First-principles data

Within r2SCAN+U, Ba₄NiO₆ [R3̄c, No. 167] (at a temperature of 600 K) is found to have a lattice contribution to the thermal conductivity parallel to a of 1.6 W/(m K), a b-axis lattice thermal conductivity of 1.6 W/(m K) and a LTC along the c-axis of 1.8 W/(m K).
3R-copper gallium oxide (at a temperature of 300 K) was studied in r2SCAN meta-GGA, where its phonon thermal conductivity (κ_ph) equals 30 W/(m K), its κ_lat without phonon-isotope scattering equals 30 W/(m K), its lattice thermal conductivity at a grain size of 100 nm equals 14 W/(m K), its phonon thermal diffusivity equals 10 mm²/s, its constant-volume volumetric heat capacity ρc_v equals 2.93 MJ/(m³ K) and its anharmonic linewidth/frequency (heat-capacity-weighted, %) equals 1.7.
Within r2SCAN+U, inverse spinel copper ferrite [Imma, No. 74] (at a temperature of 600 K) is found to have a lattice contribution to the thermal conductivity parallel to a of 8.3 W/(m K), a b-axis lattice thermal conductivity of 8.8 W/(m K) and a LTC along the c-axis of 5.3 W/(m K).
AuCrF₆ [R3̄, No. 148] (at a temperature of 600 K) was studied in r2SCAN+U, where its phonon thermal conductivity (κ_ph) equals 4.0 W/(m K), its κ_lat without phonon-isotope scattering equals 4.0 W/(m K), its lattice thermal conductivity at a grain size of 100 nm equals 3.1 W/(m K), its phonon thermal diffusivity equals 1.3 mm²/s, its constant-volume volumetric heat capacity ρc_v equals 3.16 MJ/(m³ K) and its anharmonic linewidth/frequency (heat-capacity-weighted, %) equals 6.9.
double perovskite NaGdMgWO₆ (at a temperature of 600 K) was studied in r2SCAN meta-GGA, where its phonon thermal conductivity (κ_ph) equals 2.2 W/(m K), its κ_lat without phonon-isotope scattering equals 2.2 W/(m K), its lattice thermal conductivity at a grain size of 100 nm equals 1.9 W/(m K), its phonon thermal diffusivity equals 0.67 mm²/s, its constant-volume volumetric heat capacity ρc_v equals 3.32 MJ/(m³ K) and its anharmonic linewidth/frequency (heat-capacity-weighted, %) equals 5.6.
Within r2SCAN meta-GGA, CdSeO4 [Pmn21] (at 300 K) is found to have a phonon thermal conductivity (κ_ph) of 1.8 W/(m K), a κ_lat without phonon-isotope scattering of 1.8 W/(m K), a lattice thermal conductivity at a grain size of 100 nm of 1.4 W/(m K), a phonon thermal diffusivity of 0.77 mm²/s, a constant-volume volumetric heat capacity ρc_v of 2.30 MJ/(m³ K) and an anharmonic linewidth/frequency (heat-capacity-weighted, %) of 4.8.
fluorite-type cobalt disilicide [Fm3̄m, No. 225] (at a temperature of 600 K) was studied in r2SCAN meta-GGA (remark: metallic, and in good metals electrons carry most of the heat; by r2SCAN, their part is 81 W/(m K) at 300 K; the lattice part leaves out scattering by electrons, so may be too high), where its phonon thermal conductivity (κ_ph) equals 11 W/(m K), its κ_lat without phonon-isotope scattering equals 11 W/(m K), its lattice thermal conductivity at a grain size of 100 nm equals 8.9 W/(m K), its phonon thermal diffusivity equals 3.5 mm²/s, its constant-volume volumetric heat capacity ρc_v equals 3.17 MJ/(m³ K) and its anharmonic linewidth/frequency (heat-capacity-weighted, %) equals 1.8.
SrFe₂OS₂ [Pmmn, No. 59] (at a temperature of 300 K) was studied in r2SCAN meta-GGA, where its phonon thermal conductivity (κ_ph) equals 4.4 W/(m K), its κ_lat without phonon-isotope scattering equals 4.4 W/(m K), its lattice thermal conductivity at a grain size of 100 nm equals 2.9 W/(m K), its phonon thermal diffusivity equals 2.2 mm²/s, its constant-volume volumetric heat capacity ρc_v equals 1.96 MJ/(m³ K) and its anharmonic linewidth/frequency (heat-capacity-weighted, %) equals 2.0.
Within r2SCAN meta-GGA, LaMg₂VN₄ [Pmn2₁, No. 31] (at a temperature of 600 K) is found to have a lattice contribution to the thermal conductivity parallel to a of 4.8 W/(m K), a b-axis lattice thermal conductivity of 2.5 W/(m K) and a LTC along the c-axis of 3.6 W/(m K).
Within r2SCAN meta-GGA, sternbergite (AgFe₂S₃) [Cmce, No. 64] (at a temperature of 300 K) is found to have a phonon thermal conductivity (κ_ph) of 1.3 W/(m K), a κ_lat without phonon-isotope scattering of 1.3 W/(m K), a lattice thermal conductivity at a grain size of 100 nm of 0.87 W/(m K), a phonon thermal diffusivity of 0.70 mm²/s, a constant-volume volumetric heat capacity ρc_v of 1.82 MJ/(m³ K) and an anharmonic linewidth/frequency (heat-capacity-weighted, %) of 4.0.
Within r2SCAN meta-GGA, Sr2ZnO3 [Pnma] (at 300 K) is found to have a phonon thermal conductivity (κ_ph) of 4.1 W/(m K), a κ_lat without phonon-isotope scattering of 4.1 W/(m K), a lattice thermal conductivity at a grain size of 100 nm of 3.0 W/(m K), a phonon thermal diffusivity of 1.7 mm²/s, a constant-volume volumetric heat capacity ρc_v of 2.45 MJ/(m³ K) and an anharmonic linewidth/frequency (heat-capacity-weighted, %) of 2.4.
Within r2SCAN meta-GGA, BaZrTeO6 [P-31c] (at 600 K) is found to have a phonon thermal conductivity (κ_ph) of 2.1 W/(m K), a κ_lat without phonon-isotope scattering of 2.1 W/(m K), a lattice thermal conductivity at a grain size of 100 nm of 1.8 W/(m K), a phonon thermal diffusivity of 0.87 mm²/s, a constant-volume volumetric heat capacity ρc_v of 2.36 MJ/(m³ K) and an anharmonic linewidth/frequency (heat-capacity-weighted, %) of 3.3.